First-principles data

[DFT (LDA)] YIn2N3 (space group Immm, No. 71), +1.6% biaxial strain in the (001) plane: calculated band gap E_g = 0.21 eV